At the hybrid DFT (HSE06) level, cubic GeC₇ (space group P4̄3m) (remark: doubtful: it includes the strain energy of another functional's geometry) shows a ΔH_mix from the Fd3̄m end members Ge and C of 735.4 meV/atom.

According to RPA@r2SCAN, zinc-blende GeC has a ΔH_mix from the Fd3̄m end members Ge and C of 261.1 meV/atom.